Computed values

We ran r2SCAN+U+rVV10 on AlTiCl6 (P-31m) and found that its total magnetic moment per atom is 0.00 μB per atom. We ran DFT (PBEsol) on Ba<sub>5</sub>FGe<sub>4</sub>H<sub>5</sub>Pd<sub>2</sub>Rh<sub>2</sub> (I-4m2, #119) and found that its total magnetic moment per atom is 0.00 μB per atom. When O<sub>2</sub>SrZn (Cmcm, #63) is calculated with DFT (r2SCAN), the total magnetic moment per atom is 0.00 μB per atom. We ran DFT (r2SCAN) on F<sub>2</sub>Na<sub>2</sub>S<sub>2</sub>Sn (R-3m, #166) and found that its total magnetic moment per atom is 0.00 μB per atom. We ran DFT (r2SCAN) on Mn3Co4Ge6 (Cmm2) and found that its total magnetic moment per atom is 0.80 μB per atom. We ran r2SCAN+rVV10 on Al<sub>2</sub>Te<sub>5</sub> (I4/m, #87) and found that its total magnetic moment per atom is 0.00 μB per atom. When B<sub>2</sub>OS<sub>2</sub> (P6<sub>3</sub>/mmc, #194) is calculated with rev-vdW-DF2, the total magnetic moment per atom is 0.00 μB per atom. When Al<sub>2</sub>O<sub>4</sub>RbTl (Pbca, #61) is calculated with DFT (r2SCAN), the total magnetic moment per atom is 0.00 μB per atom.